First-principles data

| Compound | Case | Functional | Remark | Result |
|---|---|---|---|---|
| Zn_5 on Mo(110)-(2×1)-O (0.5 ML, threefold hollow sites) | lowest-energy 3D or upright configuration | r2SCAN+rVV10 | - | shortest Zn-Zn bond length in the cluster 2.39 Å; minimum distance to surface O atoms 2.06 Å; net Bader charge of the cluster 0.91 e; Σm_Hirshfeld over the cluster atoms (spin only) 0.0 μB; adhesion energy from a single-point free-cluster reference at the supported geometry (positive if bound) 5.90 eV |
| adsorbed zinc cluster of 5 atoms on graphene | most stable isomer lying flat on the surface | r2SCAN+rVV10 | - | shortest Zn-Zn bond length in the cluster 2.59 Å; minimum distance to surface C atoms 3.32 Å; net Bader charge of the cluster 0.09 e; Σm_Hirshfeld over the cluster atoms (spin only) 0.0 μB; adhesion energy from a single-point free-cluster reference at the supported geometry (positive if bound) 0.81 eV |
| zinc cluster of 4 atoms on Ru(0001) precovered with a complete H layer in fcc threefold hollows | lowest-energy 3D or upright configuration | r2SCAN+rVV10 | - | shortest Zn-Zn bond length in the cluster 2.37 Å; minimum distance to surface H atoms 1.97 Å; net Bader charge of the cluster 1.10 e; Σm_Hirshfeld over the cluster atoms (spin only) 0.0 μB; adhesion energy from a single-point free-cluster reference at the supported geometry (positive if bound) 3.89 eV |
| SiO2(101)-supported Zn_5 (α-cristobalite phase, 2.4 –OSiMe3 and 2.4 –OH per nm² of surface) | lowest-energy 3D or upright configuration | r2SCAN+rVV10 | an atom lies within the surface | shortest Zn-Zn bond length in the cluster 2.55 Å; minimum distance to surface H atoms 2.78 Å; net Bader charge of the cluster 0.12 e; Σm_Hirshfeld over the cluster atoms (spin only) 0.0 μB; adhesion energy from a single-point free-cluster reference at the supported geometry (positive if bound) 0.63 eV |